DFT results

Task: estimate the r2SCAN result for silicon substituted for nickel at the (110) twin boundary in MnP-structured NiSi (2.94 at/nm² of solute).
Answer: shortest Si-Ni distance 2.35 Å, shortest Si-Si distance 2.42 Å, Bader charge of the Si solute 0.04 e and expansion normal to the boundary, relative to the clean one 0.12 Å